Simulation summary

Within r2SCAN+rVV10, C<sub>2</sub>H<sub>12</sub>FeN<sub>10</sub>O<sub>6</sub> in No. 2 is found to have a shortest O–H distance of 0.99 angstrom, a closest N–N contact distance of 1.30 angstrom, a shortest C–N distance of 1.34 angstrom and a shortest Fe–O distance of 2.03 angstrom.

Within r2SCAN+rVV10, La<sub>5</sub>PtTe<sub>2</sub> (lanthanum platinum telluride) in No. 55 is found to have a shortest La–Pt distance of 2.87 angstrom and a shortest La–Te distance of 3.30 angstrom.

Within r²SCAN, intermetallic YScRu in No. 107 is found to have a C<sub>abs</sub>/V of a small sphere in water (400–700 nm) of 16 μm²/μm³ and a C<sub>abs</sub>/V of a small sphere in water (700–1350 nm) of 5.2 μm²/μm³.

AgMnAuO<sub>4</sub> (silver manganese gold oxide) in No. 74 was studied in r2SCAN+U, where its mean Ag Bader volume equals 19.5 Å³, its mean Mn Bader volume equals 6.8 Å³, its mean Au Bader volume equals 17.0 Å³ and its mean O Bader volume equals 11.2 Å³.